With HSE06 on r²SCAN geometries, we obtain for an H atom (of a hydroxyl; nearest O at 0.975 and 1.90 Å; its O has Zn at 1.97 Å (which has 4 O), In at 2.22 Å (5 O), In at 2.46 Å (3 O)) at interstitial H (charge -1; as a hydroxyl; nearest metals Zn at 2.5 Å, In at 2.5 Å, In at 2.6 Å, Zn at 2.6 Å and In at 3.6 Å) in low-density non-crystalline InGaZnO₄ (mass density 5.24 g/cm³) (remark: such values missed their lab check, which had only other elements; a learned potential made the glass; metals trap two of the electrons, and in HSE06 such forms are almost never as stable as charge +1; includes a lasting rearrangement of the glass) a nuclear quadrupole coupling constant C_Q of ²H of 0.267 MHz and a ηQ of 0.05.